Formula & Case & Functional & Remark & Stable charge state across the Si0.75Ge0.25 band gap [e] \\
\hline
Si dangling bond (backed by three O) with added O near the interface of SiO2 on Si0.75Ge0.25(001) strained to Si & in the amorphous SiO2, 3.6 Å away from interface 2 & HISS & one site in one model; shallow levels aren't counted; a lower structure may be missing; the passivant also bonds to other atoms & -1 \\